Computed values

Compound & Symmetry & Functional & Result \\
\hline
CrFeCo₁₄ intermetallic & P4/mmm & DFT-r2SCAN & E_f 0.06 eV/atom \\
TlPb₂YBr₈ (thallium lead yttrium bromide) & P2/m & r²SCAN+rVV10 & 6s orbital population per Tl atom (occupied states) 2.0; barycentre of the filled part of the Tl 6s band referenced to the valence band edge E_v -3.28 eV; 6p orbital population per Tl atom (occupied states) 0.8; 6s orbital population per Pb atom (occupied states) 2.0; barycentre of the filled part of the Pb 6s band referenced to the valence band edge E_v -6.83 eV; 6p orbital population per Pb atom (occupied states) 1.3 \\
CaPd₂Zn₂ intermetallic & I4/mmm & DFT-r2SCAN & elastic constant C11 118 GPa; elastic constant C12 57.0 GPa; elastic constant C13 78.0 GPa; elastic constant C33 155 GPa; elastic constant C44 26.0 GPa; elastic constant C66 29.8 GPa \\
RbInThCl6 & P-31c & r²SCAN+rVV10 & 5f orbital population per Th atom (occupied states) 0.6; barycentre of the filled part of the Th 5f band referenced to the valence band edge E_v -2.14 eV; 3p orbital population per Cl atom (occupied states) 5.4; barycentre of the filled part of the Cl 3p band referenced to the valence band edge E_v -2.40 eV \\